DFT results

Q: What does r2SCAN with half a core hole give for an O atom (of a hydroxyl; neighbours In at 2.09 Å (which has 5 O), In at 2.16 Å (6 O); H at 0.986 Å; 0.99 Å from the defect) at interstitial H (charge +1; as a hydroxyl; nearest metals Ga at 2.4 Å, In at 2.5 Å, In at 2.5 Å, Zn at 2.7 Å and Ga at 2.9 Å) in a-InGaZnO (In:Ga:Zn = 1:3:2) (1 eV broadening, energy scale calibrated to ZnO's measured peak) (remark: such values missed their lab check; a learned potential made the glass)?
A: The rising-edge energy at 0.25 Mb in the O K-edge absorption spectrum is 532.66 eV, the spectral centroid E_c of the oxygen K-edge absorption in the range 528 to 548 eV is 539.96 eV, the O K-edge XAS peak position (1st of 3 peaks) is 534.3 eV, the energy of the 2nd of 3 peaks in the O K-edge XANES is 540.1 eV and the photon energy at the 3rd of 3 O K-edge absorption maxima is 545.1 eV.

Q: What does r2SCAN with half a core hole give for an O atom (neighbours Ga at 1.84 Å (which has 4 O), Zn at 1.98 Å (4 O), Zn at 1.99 Å (4 O), In at 2.28 Å (6 O)) in reduced-density amorphous InGaZnO₄ (ρ = 5.53 g cm⁻³) (defect-free, quenched sample 8, 1 eV broadening, energy scale calibrated to ZnO's measured peak) (remark: such values missed their lab check; a learned potential made the glass)?
A: The rising-edge energy at 0.25 Mb in the O K-edge absorption spectrum is 532.57 eV, the spectral centroid E_c of the oxygen K-edge absorption in the range 528 to 548 eV is 538.96 eV, the O K-edge XAS peak position (1st of 2 peaks) is 534.7 eV and the energy of the 2nd of 2 peaks in the O K-edge XANES is 538.7 eV.

Q: What does r2SCAN with half a core hole give for an O atom (neighbours In at 2.07 Å (which has 5 O), In at 2.13 Å (6 O), In at 2.24 Å (6 O), In at 2.29 Å (5 O)) in a-InGaZnO (In:Ga:Zn = 2:1:1) (defect-free, quenched sample 5, 1 eV broadening, energy scale calibrated to ZnO's measured peak) (remark: such values missed their lab check; a learned potential made the glass)?
A: The rising-edge energy at 0.25 Mb in the O K-edge absorption spectrum is 531.40 eV, the spectral centroid E_c of the oxygen K-edge absorption in the range 528 to 548 eV is 538.55 eV, the O K-edge XAS peak position (1st of 3 peaks) is 533.5 eV, the energy of the 2nd of 3 peaks in the O K-edge XANES is 538.5 eV and the photon energy at the 3rd of 3 O K-edge absorption maxima is 540.4 eV.

Task: estimate the r2SCAN with a full core hole result for an O atom (of a hydroxyl; neighbours In at 2.23 Å (which has 6 O), In at 2.26 Å (5 O), In at 2.28 Å (5 O); H at 0.984 Å; 0.98 Å from the defect) at interstitial H (charge +1; as a hydroxyl; nearest metals In at 2.4 Å, In at 2.6 Å, Zn at 2.8 Å, In at 2.8 Å and In at 2.8 Å) in In-Zn-O in the amorphous phase (In:Zn at. ratio 5:1) (1 eV broadening, energy scale calibrated to ZnO's measured peak) (remark: such values missed their lab check; a learned potential made the glass).
Answer: rising-edge energy at 0.25 Mb in the O K-edge absorption spectrum 533.46 eV, spectral centroid E_c of the oxygen K-edge absorption in the range 528 to 548 eV 539.22 eV, O K-edge XAS peak position (1st of 2 peaks) 536.2 eV and energy of the 2nd of 2 peaks in the O K-edge XANES 540.4 eV